DFT results

* Al1 P1 Se1 Zn1 [Pmc2$_{1}$], start: r²SCAN: GW (G0W0 from r²SCAN) calculated energy band gap 3.52 eV
* Al2 Cu1 Ga2 Ni5 [R$\bar{3}$m], spin polarization neglected: r2SCAN ρ$_{calc}$ 7.87 g/cm3, cohesive energy 4.45 eV atom⁻¹, electronic density of states at the Fermi level N(E$_{F}$) 0.47 per eV per atom
* ScCrC2 [P63/mmc]: r2SCAN compression modulus 190 GPa
* Cl5 Pt1 Rb2 [P4/mmm]: HSEsol volume per atom 30.0 A^3/atom
* Li3AsSe4 [I-42m]: r2SCAN ε$_{∞}$ (r2SCAN) 5.08
* B1 Ni8 [Fm$\bar{3}$m]: r2SCAN volume per atom 10.3 A^3/atom
* Al1 K1 O4 Ti1 [P31c]: r2SCAN formation energy from the elements -3.07 eV atom⁻¹
* B1 F1 O1 [Pna2$_{1}$]: r²SCAN+D4 volume per atom 11.6 A^3/atom
* Be3Cr2F12 [R-3]: r²SCAN+U+rVV10 maximum atomic magnetic moment μ$_{max}$ 2.39 μB, saturation magnetic polarisation J$_{s}$ 0.21 T, energy change from FM to the most stable non-FM ordering -1 meV per magnetic atom
* Cl4 I2 Lu1 Mo1 [Pmma]: r²SCAN+U ρ$_{calc}$ 3.94 g/cm3, energy above the lowest-energy combination of other phases 53 meV/atom
* chalcopyrite NaPN$_{2}$: PBE net magnetic moment μ 0.00 μ_B/atom
* Bi1 I6 Li2 Y1 [P2$_{1}$/m]: r²SCAN+D4 calculated smallest valence-to-conduction band separation at the same k-point 1.46 eV
* F1 O3 Tc1 [P2$_{1}$/c]: HSE06 calculated energy band gap 3.88 eV
* Zn3PI2Br [Pm]: HSEsol net magnetic moment μ 0.00 μ_B/atom
* Al1 Rb1 Sb2 [Cm]: HSE06 calculated smallest valence-to-conduction band separation at the same k-point 1.83 eV
* Te1 Ti2 V1 [P4$_{2}$/mmc]: PBE ρ$_{calc}$ 6.89 g/cm3, energy above the lowest-energy combination of other phases 134 meV/atom, cohesive energy 4.84 eV atom⁻¹, electronic density of states at the Fermi level N(E$_{F}$) 1.39 per eV per atom
* H1 La1 S1 [P6$_{3}$/mmc], start: r²SCAN: G0W0 from r²SCAN min. E$_{g}$^dir (G0W0, r2SCAN start) 3.71 eV, E$_{g}$,dir − E$_{g}$ (G0W0 on r2SCAN) 0.00 eV
* Cl2 O6 P2 Sn1 [P$\bar{3}$]: r²SCAN+rVV10 formation energy from the elements -1.99 eV atom⁻¹
* RbNbF6 [R-3]: r²SCAN0 calculated smallest valence-to-conduction band separation at the same k-point 9.07 eV, ρ$_{calc}$ 3.78 g/cm3, energy above the lowest-energy combination of other phases -52 meV/atom
* Au1 Ge1 P1 [R3m]: r²SCAN+rVV10 net magnetic moment μ 0.00 μ_B/atom
* C4 N3 Re1 [R$\bar{3}$c]: r2SCAN formation energy from the elements 0.95 eV atom⁻¹
* B10 Cr7 [Cmmm]: r2SCAN compression modulus 228 GPa
* NpOsPt [Cm]: PBE volume per atom 18.4 A^3/atom
* Hg1 Se2 Th1 [R$\bar{3}$m]: r²SCAN+rVV10 calculated energy band gap 1.95 eV
* C3 I1 Li1 [P$\bar{3}$]: r²SCAN+rVV10 volume per atom 16.9 A^3/atom
* Ba1 Ir5 P2 Re1 [P4/mmm]: r2SCAN calculated energy band gap 0.00 eV
* palmierite-type Ba$_{3}$V$_{2}$O$_{8}$: r2SCAN modulus of elasticity in shear 35 GPa, elastic modulus 92 GPa
* Ag1 Bi1 Cd2 Se4 [P3m1]: r2SCAN ρ$_{calc}$ 6.20 g/cm3, energy above the lowest-energy combination of other phases 59 meV/atom, cohesive energy 2.66 eV atom⁻¹
* Be3 F4 O1 [Ima2]: r2SCAN net magnetic moment μ 0.00 μ_B/atom
* Li2CO3 [Cc]: r²SCAN0 net magnetic moment μ 0.00 μ_B/atom
* Ba2 Ir1 Se6 Ta1 [P$\bar{3}$m1]: HSE06 calculated energy band gap 1.11 eV
* Bi1 Ca1 F7 [Imma]: HSE06 calculated smallest valence-to-conduction band separation at the same k-point 4.22 eV, ρ$_{calc}$ 3.09 g/cm3, energy above the lowest-energy combination of other phases 19 meV/atom